Calculated properties

Calculations on N_B–Al_B in h-BN (P63/mmc) (at the measured lattice, charge -1, spin 1/2, about C1 symmetry, nucleus: N with 3 B at 1.44 to 1.50 Å, 1.5 Å from the atom with the most spin) with PBEsol on HSE06 geometries (remark: this charge is never the stable one; a lower, rearranged state exists) yield a ¹⁴N Fermi contact hyperfine constant of 21.8 MHz, a dipolar hyperfine coupling T of ¹⁴N (A∥ = A_iso + 2T) of 3.54 MHz, a ¹⁴N nuclear quadrupole coupling constant of 0.93 MHz and a net unpaired spin inside the atomic Voronoi polyhedron of 0.076 electrons.
Calculations on a single F atom inserted into amorphous Ta50C25N25 (in one cell, at the most stable site, with nearby atoms Ta 2.12, Ta 2.16, Ta 2.52 Å away, without zero-point energy) with RPBE on rescaled r2SCAN geometries (remark: not checked against measurements; a site's energy may be too low, if the glass itself settled; a most stable site has a host atom moved to another place, and a lower one may have been missed; a learned potential made the glass) yield an energy of solution per solute atom at the most favorable site with respect to gas-phase F2 of -3.54 eV.
With r2SCAN, we obtain for an extra Sr atom in amorphous SiBCN with 8% H (charge +2, mean over cells' lowest sites) (remark: the glass is a bond-switching model; the guest binds to a flaw of the glass in some cells) a QB(Sr) of 1.65 e and a net spin magnetization of 0.0 Bohr magnetons.
Calculations on Si2Cl6* → 2 SiCl3* on Si-terminated TaSi2(10-12) with 17.7 nm⁻² of preadsorbed Ta (1.53 nm² cell) with optB88-vdW//rev-vdW-DF2 (remark: the same calculation in rev-vdW-DF2 missed its lab check on clean surfaces' barriers; the layer has a lower arrangement that the search missed; only an estimate, as no saddle converged; a reactant or product has no intact minimum) yield a transition-state level on the energy profile, with the gas-phase reactant as zero of -1.91 eV.
Calculations on the reaction AlI3* → AlI2* + I* on Al/Co-terminated CoAl(110) precovered with 3.3 CH2CHCH2 per nm² (0.91 nm² cell) with optB88-vdW//rev-vdW-DF2 (remark: the same calculation in rev-vdW-DF2 missed its lab check on clean surfaces' barriers; the barrier may be too high, as the path starts above the reactants' lowest state; the saddle has no imaginary mode on a rigid slab) yield an activation energy (Ea) relative to the adsorbed reactant state of 1.38 eV, a transition-state level on the energy profile, with the gas-phase reactant as zero of -0.54 eV and a ΔETS relative to the clean surface (gas-phase reference for both) of 2.73 eV.
Calculations on an O vacancy holding one H (charge 0; as H on metal; the missing O was bonded to 3 In and 1 Zn; nearest metals Zn at 1.8 Å, In at 2.2 Å, In at 2.4 Å, In at 2.6 Å and Zn at 3.0 Å) in amorphous InGaZnO4 with HSE06 (remark: not checked against measurements; a learned potential made the glass; a separate and much higher structure than the next lower charge's; it may ionize in a larger cell) yield an energy with respect to the mean of the two adjacent charge states (positive means this state is never stable) of 2.47 eV.
Calculations on the reaction Mo((CH3)3CN)2(N(CH3)2)2* → Mo((CH3)3CN)2(N(CH3)2)* + N(CH3)2* on Si-terminated tetragonal MoSi2(112) precovered with 1.8 (CH3)3CN per nm² (1.65 nm² cell) with r2SCAN+rVV10//rev-vdW-DF2 (remark: the same calculation in rev-vdW-DF2 missed its lab check on clean surfaces' barriers; the barrier may be far too high, as the path may not begin at the reactant's lowest pose; the surface itself rearranges; the layer rearranges into a higher form than its reference, and a lower one may exist; the clean surface was searched harder than the layer) yield a ΔETS relative to the clean surface (gas-phase reference for both) of 2.00 eV.
With ωB97X-D3(BJ), we obtain for the protonolysis reaction IrF6 + (CH3)2NNH2 → Ir(CH3N(CH3)NH)F5 + HF in the gas phase (remark: spin-contaminated) a length of the newly formed Ir–N bond in the first product of 1.93 Å, a MBO(Ir–N) for the new bond in the first product of 1.05 and a Hirshfeld charge of Ir in the first product of 0.62 e.
Calculations on a single interstitial Pd atom in a-Si3N4 (mean over cells' lowest sites) with DD-PBE0 on r2SCAN geometries (remark: not checked against measurements; a learned potential made the glass; the guest binds to a flaw of the glass in some cells; charge or spin leaves the guest in some cells) yield a trap level Et − Ev (−/0) of 3.28 eV.
With optB88-vdW//rev-vdW-DF2, we obtain for HfF4* + SiH3* → HfF3* + SiH3F* on Si-terminated HfSi(210), indexed in the b < c < a setting (remark: this method puts whole depositions too far uphill) a ΔE_rxn (species adsorbed separately) of 0.71 eV.
Calculations on a single W atom adsorbed at a close-packed step of Rh(100) with PBEsol (remark: the adatom is metastable, as it's lower once it enters or rearranges the surface) yield a dNN(Rh) at the step foot of 2.40 Å, a Bader net atomic charge at the bottom of the step of 0.84 e and a magnitude of the Hirshfeld-partitioned spin moment at the step foot of 0.00 Bohr magnetons.
Calculations on a shorted capacitor of wurtzite ZnO (0001) between W(110) electrodes (8 cation planes thick, bcc W strained to fit the film, single domain) with LDA on r2SCAN+rVV10 geometries (remark: not checked against measurements; an interface reacted; sensitive to the k-mesh; a band edge is near the Fermi level in r2SCAN+rVV10, so carriers may spill into the film) yield an E⊥ in the film (normal to the film plane, negative if opposing P) of 0.8 MV/cm.
Calculations on ZnSe (F-43m) (in shear on (111) along [1-10], other stresses relaxed) with PBEsol yield a true shear stress τ at γ = 42% of 4.49 GPa.
With r2SCAN+rVV10 with HSE06 band edges, we obtain for Se on Te's site in rhombohedral Sb2Te3 (R-3m) (on the 3a site with 6 Sb neighbours at a mean 3.17 Å, in the growth that favours it most, with chemical potentials relative to the elements of -0.54 eV for Se and -0.22 eV for Te) (remark: an unsure finite-size correction; not checked against measurements) a defect formation energy at the valence band maximum (q = 0) of 0.12 eV and a defect formation energy E^f for a mid-gap Fermi level of 0.12 eV.
Calculations on an O atom (neighbours Ga at 1.91 Å (which has 3 O), Zn at 2.06 Å (4 O), In at 2.11 Å (5 O), In at 2.34 Å (6 O); 3.21 Å from the defect) at interstitial H (charge -1; as H on metal; nearest metals Ga at 1.6 Å, Zn at 1.8 Å, In at 2.5 Å, Zn at 2.7 Å and Ga at 3.1 Å) in a-InGaZnO (In:Ga:Zn = 4:1:1) with r2SCAN (remark: such values missed their lab check; a learned potential made the glass; usually not the lowest form at this charge; includes a lasting rearrangement of the glass) yield a ¹⁷O quadrupolar coupling constant C_Q of 2.58 MHz and an asymmetry ηQ of the quadrupole coupling tensor of 0.77.
With r2SCAN ΔSCF on HSE06 geometries, we obtain for a Si atom (bonded to 3 C at 1.83 to 1.88 Å and 1 Si at 2.25 Å; bonded to the added Si; 1.3 Å into the 4H-SiC from the interface) at Si on C's site (charge 0; 0.2 Å into the amorphous SiO2 from the interface) in a stack of SiO2/4H-SiC(1-100) (remark: atoms' shifts narrowly missed their lab check; one small model of the interface; the frozen core made Si's shifts 12% too large in test molecules) a Si 2p XPS peak shift toward higher binding energy relative to the mean line inside defect-free 4H-SiC of -0.72 eV.
Calculations on a single Cu adatom at an A step (with a square microfacet), with Sn in every second site of its edge, of Cu(111) with transition-state theory on r2SCAN+rVV10 (remark: this method missed its lab check on barriers; the adatom is metastable, as it's lower once it enters or rearranges the surface; the added element's arrangement is assumed; the prefactor is assumed, and may be tenfold off; only a scale, as the barrier is under 3 kT) yield a step-down rate per path via exchange with a step-edge atom at 400 °C of 1.9e+11 s⁻¹.
Calculations on a C atom (in C5H7O2; bonded to 3 H and C; one of 2 alike) of reacted acetylacetone (enol) (split into C5H7O2 (on In) and H (on O)) on surface-hydroxylated bixbyite-structured In2O3(111) bearing 3.4 bridge-bonded OH per nm² (coverage 0.56 per nm²) with r2SCAN on r2SCAN+rVV10 geometries (remark: other products may be lower) yield a Q_Bader of C (ground state) of 0.03 e, a final-state Bader charge of C, including the core-hole charge of -1.10 e, an adsorbate Bader electron gain in the core-hole state (overstates charge transfer) of 0.13 and a full span of initial-state C 1s XPS shifts within the set of like atoms (highest − lowest) of 0.31 eV.
With ωB97M-V//ωB97X-D3(BJ), we obtain for GaH2(CH3) + H2 → GaH3 + CH4 (gas-phase protonolysis) an Eckart transmission coefficient for the highest-energy transition state at 100 °C of 7.6, an Eckart transmission coefficient for the highest-energy transition state at 200 °C of 2.9, an Eckart transmission coefficient for the highest-energy transition state at 300 °C of 2 and an Eckart transmission coefficient for the highest-energy transition state at 400 °C of 1.6.
With PBEsol at r2SCAN's lattice, we obtain for Cr_i–B_Si in diamond cubic Si (charge +1, Cs but nearly C3v symmetry, local vibrational mode: the highest of 2) a harmonic frequency calculated in the 64-atom host supercell with one k-point of 641 cm-1.
Calculations on O vacancy with added N near the amorphous Al2O3/amorphous InGaZnO4 interface (0.7 Å into the amorphous InGaZnO4 from interface 2) with TASK (remark: one site in one model; the glass itself may hold the carrier; the passivant doesn't stay bonded at the defect; includes a wider rearrangement of the stack; an unsure charge correction; its depth differs with its charge; the same calculation in HSE06 missed its lab check) yield an E(+5/+1) − EV, with EV of amorphous InGaZnO4 of 0.80 eV.
With r2SCAN+rVV10, we obtain for the reaction O-H* + P(NMe2)3 → O-P(NMe2)2* + HNMe2 (first ligand exchange) on hydroxylated α-Al2O3(0001), with 15.3 bridging OH per nm² (1.37 nm² cell) a final-state P–O bond length (new bond) of 1.62 Å.
With transition-state theory on r2SCAN+rVV10, we obtain for the reaction Si-O + HCl → Si-Cl + H-O of one molecule with one Si-O bond in low-density amorphous form of SiO2 (at one 1.62 Å bond picked as typical, with the attacked Si bonded to 4 O, and the leaving O to 2 Si at an angle of 129° to the bond) (remark: not checked against measurements; the glass is a bond-switching model; no tunnelling or back reaction) a log10 of the attempt frequency in s⁻¹ at 900 °C, including the zero-point energy factor of 11.2.
With r2SCAN, we obtain for an H atom (neighbours Zn at 1.64 Å (which has 3 O), Zn at 1.84 Å (4 O); nearest O at 2.31 and 2.56 Å) at an O vacancy with one H 3.6 Å away (charge 0; as H on metal; the missing O was bonded to 1 In, 1 Ga and 2 Zn; the metals nearest to the vacant site are In at 2.0 Å, In at 2.0 Å, Zn at 2.1 Å, Ga at 2.6 Å and Zn at 3.3 Å) in amorphous In-Ga-Zn oxide (In:Ga:Zn = 1:1:2) (remark: a learned potential made the glass; it may ionize in a larger cell; this form is never the stable one in HSE06) a local s spin magnetization inside the PAW sphere of 0.004 electrons.
With LAK on r2SCAN geometries, we obtain for an O atom (bonded to 1 In and 2 Ga; 3.83 Å from the defect) (the lower in coupling of 2 such) at an O vacancy holding one H (charge +1; as H on metal; the missing O was bonded to 1 In, 1 Ga and 1 Zn; nearest metals Ga at 1.8 Å, In at 2.1 Å, Zn at 2.3 Å, Ga at 3.1 Å and In at 3.7 Å) in a-InGaZnO (In:Ga:Zn = 3:2:1) (remark: such values missed their lab check; a learned potential made the glass) a ¹⁷O quadrupolar coupling constant C_Q of 4.62 MHz.
Calculations on Ti substituting for Al at the coincidence interface of Al3Sc(111) with Ti(0001) (one solute atom per 0.87 nm², matched at 1:4 surface cells, rotated by 0°, Ti strained by -1.6% and -1.6%) with r2SCAN (remark: this method missed its lab check; an idealized interface, with no sites tried inside the Ti; the conductor would break within itself first) yield a Rice-Wang strengthening energy per solute atom (positive = strengthening, negative = embrittling), solute remaining on the Al3Sc surface of 0.05 eV and a solute-induced change in the work of separation per unit area, with the solute left on the Al3Sc fracture surface of 0.01 J m-2.
Calculations on O_i–W_Hf in HfZrO4 (Pc) (polar orthorhombic phase, Hf and Zr in alternate (001) planes, charge +1, spin 1/2, about C1 symmetry, nucleus: O with 1 W at 1.95 Å, 1 O at 1.97 Å and 2 Zr at 2.31 to 2.53 Å, part of the defect and with the most spin) with HSE06 (remark: this charge is never the stable one) yield a ¹⁷O A-tensor eigenvalue of smallest magnitude of 46.5 MHz, a ¹⁷O A-tensor eigenvalue of intermediate magnitude of 48.3 MHz, a largest-magnitude principal value of the ¹⁷O hyperfine tensor of -248 MHz and a core-polarization contribution to the ¹⁷O isotropic hyperfine coupling constant of 87.4 MHz.
With r2SCAN, we obtain for Zn/O co-substituted B1-Al0.67Sc0.33N (Zn on 8.33% of cation sites, O on 8.33% of anion sites) (stress-free, one quasi-random Al28Sc16Zn4N44O4 cell) (remark: not checked against measurements) an a-axis length of 4.242 Å.
Calculations on Bi on Mg's site in MgZn7Se8 (F-43m) (an ordered alloy) with DD-RSH-CAM (remark: this charge state isn't settled) yield a d_min(Bi–Se), q = +2 of 2.70 Å and an off-center displacement of Bi (charge state +2) of 0.04 Å.
With HSE06 on r2SCAN geometries, we obtain for a Zn atom (bonded to 4 O at 1.95 to 2.00 Å) in amorphous Ga-Zn oxide (Ga:Zn = 1:2) (defect-free, quenched sample 6) (remark: such values missed their lab check; a learned potential made the glass; the sign means little, as η is near 1) a C_Q(⁶⁷Zn) of -18.0 MHz.
Calculations on polar orthorhombic (Pca21) ZrO2 with La on 3.12% of the cation sites and Cl on 1.56% of the anion sites (stress-free, one quasi-random Zr31LaO63Cl cell, uniform polarization reversal with oxygen crossing the cation planes, through Pbcm) with r2SCAN (remark: not checked against measurements) yield a ΔEsw (switching barrier) of 138.3 meV per formula unit, an energy of the polarization-reversed state with respect to the starting state, for a fixed dopant arrangement of 18.6 meV per formula unit and a Ps = ΔP/2 along the c axis of 65.3 μC/cm2.
Calculations on the etch step (*N)Si(OH)3 + H2O(g) + NH3(g) → *NH + NH3(g) + Si(OH)4(g) (H2O breaking the last Si-N back bond, with NH3 as the proton's relay; once the site has reacted with 2 H2O) on β-Si3N4(0001) with 6.0 NH2 and 6.0 NH per nm² (1.50 nm² cell) with HSE06-D3(BJ)//r2SCAN+rVV10 (remark: not checked against measurements) yield a ΔE (separated reactants → separated products) of 0.00 eV.